Simulation summary

Within r2SCAN+rVV10, the (111) surface of Na3As [Fm-3m] is found to have an ionization potential of 2.65 eV.
The (10-13) surface of NaAg2Te2 [P-3m1] was studied in r2SCAN meta-GGA, where its surface energy equals 0.27 J/m².
Ga7TcSi8O28 [P1] was studied in r2SCAN meta-GGA, where its formation energy equals -2.43 eV per atom.
ordered ErSb0.25As0.75 [Pm-3m] was studied in r2SCAN+rVV10, where its formation energy equals -1.64 eV per atom.
Within r2SCAN meta-GGA, Ca16Y31CoO64 [R-3m] is found to have a computed band gap of 2.25 eV.
columbite MgNb2O6 was studied in r2SCAN meta-GGA, where its net magnetic moment equals 0.00 μB per atom.
Ti2FeRh [Fm-3m] was studied in r2SCAN meta-GGA, where its formation energy equals -0.53 eV per atom.
Within r2SCAN+U, a neutral Ti vacancy defect (Vac_Ti) in Cs4Ti3Cl10 [Cmce] is found to have a change of the net moment by a vacancy of 4 μB.